Calculated properties

NbReSe4 (space group Pm) by r2SCAN meta-GGA (remark: doubtful: it includes the strain energy of another functional's geometry) → formation enthalpy -0.77 eV/atom
PtNi3Ge2 (space group P4mm) by HSE06 hybrid DFT (remark: doubtful: it includes the strain energy of another functional's geometry) → formation enthalpy -0.41 eV/atom
Pd2Ge2TeSe (space group P21) by r2SCAN meta-GGA → formation enthalpy -0.34 eV/atom
CaAgZnSi2 (space group F222), atomic ordering with F222 symmetry by r2SCAN+SOC → formation enthalpy -0.34 eV/atom
C6H22F4N2Sn (space group P-1) by PET-MAD-S 1.6+D3(BJ) (machine-learned potential) → formation enthalpy -0.57 eV/atom
AgLaSe2 (space group R-3m) by WC (remark: doubtful: it includes the strain energy of another functional's geometry) → formation enthalpy -1.24 eV/atom
Hf3Pt2PdAl3 (space group P-62m) by DFT-LDA (remark: doubtful: it includes the strain energy of another functional's geometry) → formation enthalpy -0.95 eV/atom
InSnO3 (space group P-31m) by r2SCAN meta-GGA → formation enthalpy -1.62 eV/atom
Mo5Mn3 (space group P4/mmm) by r2SCAN meta-GGA (remark: doubtful) → formation enthalpy 0.18 eV/atom
SnAu2H8 (space group P-1) by r2SCAN+D3(BJ) → formation enthalpy 0.32 eV/atom
ZrHf2N (space group P4/nmm) by PET-OMat-S (machine-learned potential) → formation enthalpy -0.91 eV/atom
MgY2Cu2 (space group P4/mbm) by r2SCAN+D3(BJ) → formation enthalpy -0.23 eV/atom